Simulation summary

TiVO4 (Pmma), (110) surface, 6.6 Å film by HISS → maximum local spin moment 1.565 μ_B
(100)-oriented Hf1 O4 V1 surface (C2/m), 6.0 Å thin film by r2SCAN → maximum local spin moment 0.804 μ_B